DFT results

Within transition-state theory on HSE06-D3(BJ)//r²SCAN+rVV10, the reaction O-H* + Mo(NtBu)2(NMe2)2 → O-Mo(NtBu)2(NMe2)* + HNMe2 (Mo(NtBu)2(NMe2)2 = bis(tert-butylimido)bis(dimethylamido)molybdenum) on amorphous Al2O3 with 7.2 OH/nm² (2.22 nm² slab cell, gas phase at 10 Pa) (remark: r2SCAN+rVV10 missed its lab check on sticking probabilities; includes a surface proton's move; no saddle was found; one patch of a glass that a learned potential made; the path is probably at a poor site; the slab has a lower form) is found to have a lg(r_net / s⁻¹) per site, competing pathways excluded, T = 150 °C of 3.3, a lg(r_net / s⁻¹) per site, competing pathways excluded, T = 250 °C of 2.8, a lg(r_net / s⁻¹) per site, competing pathways excluded, T = 350 °C of 2.3 and a lg(r_net / s⁻¹) per site, competing pathways excluded, T = 450 °C of 2.0. The reaction Mo(CO)6 → Mo(CO)5* + CO at a full inhibitor layer of (dimethylamino)trimethylsilane (bound by SiMe3(NMe2) + H* → SiC3H9* + C2H7N; 2.8 per nm²) on amorphous SiO2 with 4.1 OH per nm² (1.45 nm² cell, gas at 10 Pa) was studied in transition-state theory on r²SCAN+rVV10 (remark: not checked against measurements; one patch of a glass that a learned potential made; the slab has a lower form; with estimated vibrations), where its lg(r_net / s⁻¹) per site, competing pathways excluded, T = 150 °C equals -20.1, its lg(r_net / s⁻¹) per site, competing pathways excluded, T = 250 °C equals -16.3 and its lg(r_net / s⁻¹) per site, competing pathways excluded, T = 350 °C equals -13.8. The reaction Hf(NMe2)4 → C8H23HfN4* + H* (by C-H scission; Hf(NMe2)4 = tetrakis(dimethylamido)hafnium) at a full inhibitor layer of bis(dimethylamino)dimethylsilane (bound by SiMe2(NMe2)2 → SiC6H17N2* + ½ H2; 2.0 per nm²) on pristine Mo(110) (1.54 nm² slab cell, gas phase at 10 Pa) was studied in transition-state theory on optB88-vdW//r²SCAN+rVV10 (remark: not checked against measurements; a product has no bond to the surface, and might desorb; an unconfirmed saddle; assumes that the H is carried off; the inhibitors move aside, over an unknown barrier; with estimated vibrations), where its lg(r_net / s⁻¹) per site, competing pathways excluded, T = 150 °C equals -14.5, its lg(r_net / s⁻¹) per site, competing pathways excluded, T = 250 °C equals -12.9 and its lg(r_net / s⁻¹) per site, competing pathways excluded, T = 350 °C equals -11.8. The reaction [C4H10O3P]* + Ru(tmm)(CO)3 → [C4H10O3P]Ru(tmm)(CO)2* + CO (Ru(tmm)(CO)3 = tricarbonyl(trimethylenemethane)ruthenium) at a full inhibitor layer of butylphosphonic acid (bound by BuPO3H2 + OH* → PC4H10O3* + H2O; 3.3 per nm²), less one molecule per cell, on amorphous HfO2 with 6.7 OH/nm² (1.19 nm² slab cell, gas phase at 10 Pa) was studied in transition-state theory on optB88-vdW//r²SCAN+rVV10 (remark: not checked against measurements; an unconfirmed saddle; one patch of a glass that a learned potential made; the separated products may be too high; with estimated vibrations), where its lg(r_net / s⁻¹) per site, competing pathways excluded, T = 150 °C equals -10.1, its lg(r_net / s⁻¹) per site, competing pathways excluded, T = 250 °C equals -8.2 and its lg(r_net / s⁻¹) per site, competing pathways excluded, T = 350 °C equals -7.0. Within transition-state theory on r²SCAN+rVV10, the reaction Mo(cht)(CO)3 → C10H7MoO3* + H* (by C-H scission; Mo(cht)(CO)3 = tricarbonyl(cycloheptatriene)molybdenum) at a full inhibitor layer of bis(dimethylamino)dimethylsilane (bound by SiMe2(NMe2)2 → SiC4H12N* + C2H6N*; 1.3 per nm²), less one molecule per cell, on pristine W(110) (1.48 nm² slab cell, gas phase at 10 Pa) (remark: not checked against measurements; assumes that the H is carried off; with estimated vibrations) is found to have a lg(r_net / s⁻¹) per site, competing pathways excluded, T = 150 °C of 4.1, a lg(r_net / s⁻¹) per site, competing pathways excluded, T = 250 °C of 4.1 and a lg(r_net / s⁻¹) per site, competing pathways excluded, T = 350 °C of 4.1. Within transition-state theory on ωB97M-V//r²SCAN+rVV10, the reaction Ru(chd)(CO)3 → RuC9H8O3(NH2)* (in which the surface's Si-N bond parts, with what it took from the surface in brackets; Ru(chd)(CO)3 = tricarbonyl(1,3-cyclohexadiene)ruthenium) on a-Si3N4 slab terminated by NH2 (4.3 nm⁻²) and NH (4.3 nm⁻²) (1.16 nm² slab cell, gas phase at 10 Pa) (remark: r2SCAN+rVV10 missed its lab check on sticking probabilities; its edge-sharing tetrahedra may be unusually reactive; one patch of a glass that a learned potential made; the product can fall back, so it assumes a further step that takes 1 s; the slab has a lower form; with estimated vibrations) is found to have a lg(r_net / s⁻¹) per site, competing pathways excluded, T = 150 °C of -15.4, a lg(r_net / s⁻¹) per site, competing pathways excluded, T = 250 °C of -13.1, a lg(r_net / s⁻¹) per site, competing pathways excluded, T = 350 °C of -11.8 and a lg(r_net / s⁻¹) per site, competing pathways excluded, T = 450 °C of -12.1. Within transition-state theory on r²SCAN+rVV10, the reaction Ru(dmbd)(CO)3 → C9H9O3Ru* + H* (by C-H scission; Ru(dmbd)(CO)3 = tricarbonyl(2,3-dimethylbutadiene)ruthenium) at a full inhibitor layer of butanal (bound by butanal → C4H7O* + ½ H2; 3.8 per nm²) on pristine Ru(0001) (1.57 nm² slab cell, gas phase at 10 Pa) (remark: not checked against measurements; a product has no bond to the surface, and might desorb; an unconfirmed saddle; assumes that the H is carried off; the inhibitors move aside, over an unknown barrier; with estimated vibrations) is found to have a lg(r_net / s⁻¹) per site, competing pathways excluded, T = 150 °C of -14.6, a lg(r_net / s⁻¹) per site, competing pathways excluded, T = 250 °C of -12.4 and a lg(r_net / s⁻¹) per site, competing pathways excluded, T = 350 °C of -10.8. The reaction Et2S → C4H9S* + H* (by C-H scission, on the surface's metal atoms; Et2S = diethyl sulfide) on bare (100) face of TiN (1.16 nm² slab cell, gas phase at 10 Pa) was studied in transition-state theory on rev-vdW-DF2//r²SCAN+rVV10 (remark: this method missed its lab check on sticking probabilities; assumes that the H is carried off; with estimated vibrations), where its lg(r_net / s⁻¹) per site, competing pathways excluded, T = 150 °C equals -6.2, its lg(r_net / s⁻¹) per site, competing pathways excluded, T = 250 °C equals -4.7, its lg(r_net / s⁻¹) per site, competing pathways excluded, T = 350 °C equals -3.7 and its lg(r_net / s⁻¹) per site, competing pathways excluded, T = 450 °C equals -2.9.